First-principles data

Calculations on vanadium(III) oxychloride (Pmmn) (+2.25% biaxial strain parallel to (001), zero out-of-plane strain) with r2SCAN+D3(BJ) yield a mean distance to the nearest neighbour of 2.116 Å, a shortest distance from V to its first shell of neighbours of 1.983 Å and a longest distance from V to its first shell of neighbours of 2.384 Å.
Calculations on GaBNSb (Pmm2) with rev-vdW-DF2 yield an energy of formation of 0.17 eV/atom.
Calculations on VWSe2S2 (P3m1) with LDA (remark: doubtful: it includes the strain energy of another functional's geometry) yield an energy of formation of -0.71 eV/atom.
Calculations on Ba2TiSnO6 (Fm-3m) with PBEsol yield an energy relative to the Pmm2 order of -10.79 meV/atom.
With r²SCAN, we obtain for fcc iron (remark: not the ground state) a net moment of 2.83 μB/atom. As measured, Fe (fcc, Fm-3m) has a saturation moment per atom of 2.5 μB (film, metastable fcc, epitaxial, high-spin, lattice constant 3.65 A).
Calculations on PdPtSn2 (Pmn21) (+4.5% shear strain between [010] and [100]) with PBEsol yield a mean distance to the nearest neighbour of 2.656 Å, a shortest distance from Pd to its first shell of neighbours of 2.652 Å and a longest distance from Pd to its first shell of neighbours of 3.160 Å.
Calculations on hexagonal Na3Sb (P63/mmc) with PBE yield a calculated band gap of 0.45 eV. As measured, Na3Sb (P63/mmc) has a band gap of 1.1 eV (hexagonal, n-type photocathode).
With PET-OMat-S (machine-learned potential), we obtain for TaReS2Te2 (P-6m2) (remark: doubtful: it includes the strain energy of another functional's geometry) an energy of formation of -0.19 eV/atom.